Computed values

Task: estimate the LAK on r2SCAN geometries result for SnO2 (P42/mnm) heavily doped with W to 1.7×10²¹ cm⁻³ (6.25% substitution of Sn) (periodically repeated neutral dopants, lattice constants fixed at the undoped r2SCAN values, no SOC) (remark: not checked against measurements; dopant states pin the Fermi level, so the carrier count is an estimate).
Answer: band velocity relative to the undoped band's (corrected for the array's band folding, conduction band, at the level that 0.5 electrons per dopant would reach) 0.96, spectral weight kept by the unfolded band (conduction band, at the level that 0.5 electrons per dopant would reach) 92 %, share of the band on W (conduction band, at the level that 0.5 electrons per dopant would reach) 2.5 % and share of the band on the replaced atom before doping (conduction band, at the level that 0.5 electrons per dopant would reach) 3.5 %

Q: What does optB88-vdW//rev-vdW-DF2 give for the decomposition of surface-bound SiBrCH3 to surface-bound CH3 and SiBr on silicon-terminated TaSi2(10-12) (remark: the same calculation in rev-vdW-DF2 missed its lab check; a lower path, on which other bonds change too, may exist)?
A: The reaction barrier measured from the adsorbed reactant is 1.34 eV.

Task: estimate the r2SCAN on r2SCAN+rVV10 geometries result for a surface W atom (bonded to 10 W, and to Mo of the adsorbate; level with the adsorbate-free surface's top heavy atom; one of 2 alike) beside the adsorbed product of the step MoCl3* → MoCl2* + Cl* (earlier: MoCl5 dissociates at its bond to Cl, then the fragment gives Cl to the face) on clean W(110) surface (adsorption density 0.88 nm⁻²) (remark: one Cl had left the Mo atom beforehand, which the equation doesn't show; the product may have lower forms).
Answer: ground-state q_Bader(W) 0.00 e, Bader charge on W in the core-hole state, including the charge of the hole -0.62 e and difference between the highest and lowest initial-state W 4f7/2 shifts of like atoms 0.23 eV

Q: What does r2SCAN ΔSCF on r2SCAN+rVV10 geometries give for a C atom (bonded to 3 H and Si; one of 2 alike) of intact adsorbed SiMe2(NMe2)2 on clean TiN(100) surface (adsorption density 0.86 nm⁻²) (remark: not checked against measurements; the hole is probably overscreened in this small cell)?
A: The C 1s core-electron binding energy shift (ΔCEBE) from C attached to 3 H and one Si in an isolated SiMe2(NMe2)2 molecule after adding the work function of the surface without adsorbate is -0.95 eV and the final-state (screening) part of the C 1s shift (relative to C bonded to 3 H and Si in gaseous SiMe2(NMe2)2, after adding the adsorbate-free surface's work function) is -2.06 eV.

Task: estimate the LAK on r2SCAN geometries result for an O vacancy (charge +1; the missing O was bonded to 1 In and 2 Ga; nearest metals Ga at 1.9 Å, In at 2.6 Å, Ga at 2.8 Å, In at 3.2 Å and Ga at 3.5 Å) in amorphous In-Ga-Zn oxide (In:Ga:Zn = 2:3:1) (remark: not checked against measurements; a learned potential made the glass; it may ionize in a larger cell; this form is never the stable one in HSE06).
Answer: standard deviation of the full EPR spectrum due to In, Ga and H hyperfine splittings 91.0 mT, rms EPR linewidth ΔB_rms (whole pattern, In, Ga and H hyperfine structure, top-contributing nucleus left out) 39.6 mT and effective fraction of the ~170-atom cell over which the spin is delocalised (participation ratio) 0.051

Q: What does hybrid DFT (HSE06) give for interstitial Fe adjacent to interstitial H (Fe_i–H_i) in diamond cubic Si in Fd-3m, No. 227 (charge 0, spin 3/2, about Cs symmetry, nucleus: Si with 1 H at 1.58 Å, 3 Si at 2.32 to 2.39 Å and 1 Fe at 2.39 Å, 2.39 Å from the atom with the most spin) (remark: the isotropic part lacks core polarization)?
A: The isotropic HFCC of ²⁹Si is -8.30 MHz and the axial spin-dipolar term b of the ²⁹Si A-tensor (A∥ = a_iso + 2b) is -1.84 MHz.

Q: What does r2SCAN+rVV10 give for wurtzite GaN doped with 8.33% La on the cation sites ((0001) layer under equibiaxial strain of -1%, one Ga44La4N48 special quasi-random cell, domain-wall-free polarity inversion through the h-BN-like layered structure) (remark: not checked against measurements)?
A: The polarization reversal barrier is 536.1 meV per formula unit, the energy of the switched state relative to the initial state, with the dopant sites unchanged is 1.0 meV per formula unit and the Psp (half the switching charge along c) is 130.7 μC/cm2.

Task: estimate the transition-state theory on ωB97M-V//r2SCAN+rVV10 result for the etch step (*Ge)(*GeH)(*Si)SiH + H2O(g) → (*Ge)(*Si)SiH(OH) + *GeH2 (H2O breaking the Si-Ge dimer bond) on (100)-(2×1) Si0.5Ge0.5 with one H on each dimer atom (Si site with initial d(Si–H) = 1.49 Å, d(Si–Si) = 2.36 Å, d(Si–Ge) = 2.40, 2.45 Å, 1.22 nm² supercell) (remark: r2SCAN+rVV10 missed its lab check on barriers; one random arrangement of the alloy).
Answer: base-10 logarithm of the forward rate per unoccupied site in s⁻¹, from the gas at 1 Torr, 25 °C -15.8, base-10 logarithm of the forward rate per unoccupied site in s⁻¹, from the gas at 1 Torr, 250 °C -7.8, base-10 logarithm of the forward rate per unoccupied site in s⁻¹, from the gas at 1 Torr, 600 °C -3.5, log10 of the surface reaction rate constant in s⁻¹ at 25 °C, from the adsorbed state -9.4 and log10 of the surface reaction rate constant in s⁻¹ at 250 °C, from the adsorbed state -0.6

Task: estimate the B2GP-PLYP-D3(BJ)//ωB97X-D3(BJ) result for the gas-phase dissociative electron attachment e⁻ + Ir(acac)2 → Ir(acac)⁻ + acac (acac: acetylacetonato) (remark: not checked against measurements; a ground state's spin is unsure).
Answer: 0 K thermochemical limit for the reaction 4.51 eV

Q: What does DFT (PBEsol) give for substitutional Mg on the Ga site (Mg_Ga) in α-Ga2O3 (defect charge of -1)?
A: The d_Mg–O (3 nearest O) is 2.00 angstrom, the k_stretch(Mg–O) for the 3 nearest O atoms is 4.7 eV/Å², the interatomic distance r between Mg and its 4th–6th closest O atoms is 2.12 angstrom and the Mg–O stretching force constant for the 4th to 6th nearest O atoms is 1.4 eV/Å².

Q: What does TASK on r2SCAN+rVV10 geometries give for V-doped 2H-WS2 (P63/mmc) with 4.17% of W sites substituted (7.7×10²⁰ cm⁻³) (layered bulk crystal, periodic neutral dopants, pristine r2SCAN+rVV10 cell, no SOC) (remark: not checked against measurements)?
A: The carrier group velocity at the Fermi surface divided by that of the pristine host band, corrected for the array's zone folding is 0.97, the band-unfolding weight on the Fermi surface is 86 %, the V contribution to the band at the Fermi level is 12 % and the band weight on replaced host atom (undoped, at FS) is 2.8 %.

Task: estimate the HSE06-D3(BJ) on r2SCAN+rVV10 geometries result for the polar AbA BcB configuration of parallel bilayer WSe2 (+4% in-plane biaxial strain, sites labeled bottom to top, uppercase for anions and lowercase for cations) (remark: not checked against measurements).
Answer: electrostatic potential of the top vacuum region relative to the bottom one -57.4 mV